DFT results

Within r2SCAN, LaHf$_4$N$_6$ (space group Cmcm) is found to have a compression modulus of 221 GPa.
LaAu3Zn2 (space group P6/mmm) was studied in r2SCAN, where its compression modulus equals 108 GPa.